Relaxed structures from a DFT study of these cases:
- bulk polar (Pca21) Hf0.5Zr0.5O2; ordered alloy, stress-free
- bulk fcc Pt; stress-free
- a shorted capacitor of polar (Pca21) Hf0.5Zr0.5O2 (111) between Pt(111) electrodes; 6 cation planes thick, ordered alloy, fcc Pt strained to fit the film, abrupt single-domain model

They can include metastable forms, forms that only their symmetry keeps from distorting, and reference structures, such as a clean host or a free molecule. Many lattices were held, and may come from another functional. Learned potentials proposed many of the starting structures, and made any amorphous part.

A periodic stack of film and electrode (12 Hf, 2 N, 48 O, 35 Pt and 12 Zr atoms), relaxed in r2SCAN+rVV10 with its third lattice vector free:
109
Lattice="-3.4862 6.227 0 -7.2698 0 0 -3.2156 1.5091 30.7268" pbc="T T T"
Hf -1.914 3.002 0.152
O -3.657 1.764 0.528
O -9.268 5.08 0.926
O -7.231 2.797 0.984
O -0.844 0.152 1.693
O -4.844 3.463 1.981
O -7.067 5.984 2.112
O -2.106 2.966 2.294
O -5.71 0.92 2.793
Hf -3.767 1.781 2.763
Zr -7.506 1.864 2.869
Zr -8.907 5.021 2.99
Hf -5.394 5.108 3.066
O -7.169 3.873 3.525
O -1.965 0.962 3.81
O -3.461 4.856 3.889
O -4.313 2.27 4.663
O -8.324 5.589 4.985
O -7.057 1.881 5.086
O -5.583 5.087 5.208
O -9.192 3.05 5.708
Hf -7.242 3.903 5.732
Zr -3.731 3.975 5.827
Zr -1.636 0.925 5.915
Hf -5.388 1.008 6.023
O -10.671 5.989 6.465
O -5.446 3.102 6.773
O -3.441 0.761 6.851
O -7.798 4.391 7.63
O -8.318 1.489 7.925
O -3.265 4.001 8.026
O -5.58 0.981 8.158
O -5.403 5.174 8.659
Hf -10.73 6.023 8.669
Zr -7.211 6.1 8.789
Zr -5.116 3.049 8.871
Hf -8.872 3.132 8.977
O -3.397 1.888 9.418
O -8.938 5.224 9.73
O -6.924 2.876 9.801
O -11.288 6.505 10.588
O -4.519 3.632 10.856
O -6.733 6.118 10.982
O -9.056 3.095 11.114
O -5.403 1.078 11.569
Hf -3.465 1.928 11.629
Zr -7.22 1.973 11.715
Zr -8.606 5.19 11.837
Hf -5.064 5.247 11.937
O -6.858 3.99 12.365
O -1.683 1.135 12.719
O -10.395 4.98 12.786
O -4.055 2.497 13.484
O -7.923 5.833 13.739
O -6.766 1.966 13.898
O -5.281 5.244 14.079
Hf -6.865 3.981 14.475
O -8.814 3.308 14.713
Zr -8.609 1.078 14.782
Zr -3.464 4.107 14.77
Hf -5.066 1.158 14.885
O -10.464 6.115 15.31
O -3.098 1.336 15.703
O -5.217 3.195 15.651
N -7.396 4.97 16.398
N -8.236 5.834 16.399
Pt -2.749 1.086 18.047
Pt -7.475 1.935 18.011
Pt -4.851 2.857 18.045
Pt -11.516 5.514 18.088
Pt -9.554 3.705 18.165
Pt -8.913 6.404 18.18
Pt -6.888 4.568 18.278
Pt -6.424 1.154 20.502
Pt -3.858 2.1 20.465
Pt -8.447 2.934 20.539
Pt -10.509 4.728 20.547
Pt -5.295 6.545 20.459
Pt -5.869 3.862 20.602
Pt -7.889 5.627 20.642
Pt -2.769 1.27 22.842
Pt -7.402 2.137 22.917
Pt -9.453 3.932 22.901
Pt -11.494 5.715 22.867
Pt -8.86 6.591 22.936
Pt -4.791 3.035 22.966
Pt -6.812 4.797 22.996
Pt -12.419 6.645 25.232
Pt -6.332 1.321 25.285
Pt -3.697 2.202 25.273
Pt -8.375 3.099 25.279
Pt -10.4 4.88 25.27
Pt -7.777 5.763 25.307
Pt -5.748 3.97 25.414
Pt -9.846 1.398 27.624
Pt -11.311 5.803 27.609
Pt -4.639 3.11 27.734
Pt -9.255 4.046 27.721
Pt -8.711 6.696 27.687
Pt -7.253 2.247 27.758
Pt -6.667 4.927 27.763
O -11.355 5.791 29.622
O -4.532 2.881 29.817
O -6.788 5.434 29.934
O -9.083 2.448 30.243
O -8.958 6.574 30.477
Hf -6.997 7.459 30.532
Zr -8.628 4.445 30.711
Zr -10.821 7.486 30.695

A periodic stack of film and electrode (12 Hf, 2 N, 48 O, 35 Pt and 12 Zr atoms), relaxed in r2SCAN+rVV10 with its third lattice vector free:
109
Lattice="-3.4862 6.227 0 -7.2698 0 0 0.2731 2.3436 30.5986" pbc="T T T"
Zr -7.397 6.182 0.027
Hf -8.978 3.232 0.053
Zr -5.181 3.188 0.102
O -3.395 1.96 0.59
O -8.971 5.224 0.92
O -7.083 3.042 0.966
O -0.637 0.329 1.712
O -4.668 3.631 2.069
O -6.857 6.186 2.176
O -1.908 3.17 2.308
O -5.512 1.11 2.817
Hf -3.533 1.974 2.801
Zr -7.298 2.077 2.858
Zr -8.707 5.208 2.998
Hf -5.191 5.31 3.113
O -6.969 4.066 3.555
O -1.731 1.163 3.835
O -3.256 5.044 3.923
O -4.092 2.45 4.706
O -8.125 5.771 5.017
O -6.848 2.076 5.113
O -5.382 5.285 5.24
O -1.715 3.238 5.753
Hf -7.04 4.091 5.754
Zr -1.423 1.12 5.941
Zr -3.522 4.166 5.853
Hf -5.182 1.197 6.044
O -3.199 6.181 6.499
O -5.24 3.296 6.8
O -3.233 0.946 6.884
O -7.592 4.573 7.664
O -0.84 1.682 7.957
O -3.059 4.188 8.059
O -5.376 1.17 8.188
O -5.198 5.365 8.676
Hf -3.258 6.214 8.701
Zr -7.008 6.282 8.805
Zr -4.913 3.243 8.891
Hf -1.395 3.32 9
O -3.193 2.071 9.45
O -6.716 3.071 9.845
O -8.74 5.413 9.765
O -3.833 6.708 10.611
O -4.295 3.838 10.862
O -6.541 6.283 11.006
O -1.58 3.292 11.151
O -5.201 1.247 11.645
Hf -3.259 2.105 11.624
Zr -7.027 2.158 11.748
Zr -8.386 5.344 11.85
Hf -4.862 5.422 11.983
O -6.628 4.178 12.426
O -1.514 1.304 12.734
O -2.913 5.261 12.819
O -3.933 2.751 13.427
O -7.668 5.981 13.8
O -6.608 2.165 13.923
O -5.037 5.443 14.168
O -1.375 3.479 14.489
Hf -6.748 4.232 14.587
Zr -1.079 1.236 14.803
Hf -4.892 1.336 14.772
Zr -3.242 4.233 14.765
O -10.011 6.317 15.331
O -2.98 1.611 15.51
O -5.065 3.343 15.57
Pt -7.305 4.925 17.291
Pt -9.366 6.683 17.428
Pt -0.619 2.28 17.46
Pt -3.217 1.377 17.562
Pt -5.297 3.186 17.61
Pt -2.628 4.067 17.555
Pt -4.709 5.841 17.573
Pt -6.264 1.997 19.842
Pt -7.727 6.446 19.799
Pt -3.646 2.886 19.927
Pt -8.294 3.788 19.902
Pt -3.082 5.556 19.904
Pt -5.717 4.676 19.96
Pt -5.104 7.344 19.955
Pt -4.591 1.73 22.217
Pt -4.009 4.409 22.233
Pt -8.643 5.3 22.191
Pt -3.432 7.082 22.194
Pt -1.997 2.602 22.292
Pt -6.644 3.508 22.266
Pt -6.078 6.154 22.36
Pt -4.918 3.304 24.533
Pt -2.279 4.188 24.526
Pt -8.965 6.86 24.482
Pt -0.261 2.416 24.577
Pt -4.328 5.97 24.559
Pt -6.389 7.693 24.723
Pt -6.981 5.039 24.92
Pt -3.107 3.107 26.845
Pt -2.511 5.868 26.801
Pt -5.798 2.262 26.892
Pt -5.161 4.972 26.973
Pt -4.535 7.648 26.991
Pt -7.76 4.102 27.341
Pt -7.223 6.75 27.286
N -3.518 3.654 28.683
N -4.275 4.585 28.694
O -7.665 6.895 29.288
O -0.836 3.931 29.467
O -3.112 6.563 29.924
O -5.487 3.494 30.344
O -5.318 7.611 30.409
Hf -3.345 8.539 30.415
